Computed values

At the DFT (r2SCAN) level, a neutral yttrium-site vacancy in Y2ZrInO (P4/mmm, No. 123) (supercell size: 30 atoms, reference: pure elements) shows an E_form of 1.26 eV.

At the hybrid DFT (HSE06) level, a neutral arsenic antisite on the tellurium site in Cu3AsTe4 (I-42m, No. 121) (simulation box of 32 atoms) shows a density of states within about 0.4 eV of the Fermi energy of 0.243 states/eV per atom.

At the r²SCAN+D4 level, Au3Al2(100) surface (Pnma, No. 62) (11.9 Å slab) shows a vacuum work function of 4.41 eV.

According to MACE-MPA-0 (machine-learned potential), Co7Pt6 (R-3m, No. 166) has a heat of formation of -0.03 eV per atom.

According to r²SCAN+D4, a neutral selenium-site vacancy (site 1 of 2) in K2Cu3Se4O12 (P-1, No. 2) (supercell size: 42 atoms, reference: pure elements) (remark: doubtful: it includes the strain energy of another functional's geometry) has an E_form of 4.87 eV.

At the hybrid DFT (HSE06) level, PbCuF4 (C2/m, No. 12) shows a magnetization M of 0.17 μB per atom.

According to DFT (r2SCAN), a scandium-for-titanium substitution (site 1 of 2) in ordered TiTa0.5Nb0.5C2 (P4mm, No. 99) (sublattice concentration 1/8) has a density of states within about 0.4 eV of the Fermi energy of 0.251 states/eV per atom.

At the DFT (PBEsol) level, MnRe5Cd2Ge4 (Cmmm, No. 65) (remark: not the ground state) shows a volume of 17.4 Å^3/atom.